Computed values

compound & system & theory & Pt–N(ligand ring) bond length (mean) [Å] & d$_{avg}$(Pt–OH) [Å] & average Pt–OH₂ bond length [Å] & number of hydrogen bonds accepted from the solute by outer-shell water molecules & number of solute–outer water hydrogen bonds with the solute as acceptor \\
\hline
[Pt(C$_{3}$H$_{4}$N$_{2}$)(OH)$_{4}$(H$_{2}$O)] dissolved in water & octahedral, singlet, ligand bound by 1 ring N, protonated at ring N; ligand, in any protonation state: imidazole & B3LYP-D4/C-PCM with 12 explicit outer waters & 2.025 & 2.014 & 2.077 & 6 & 7 \\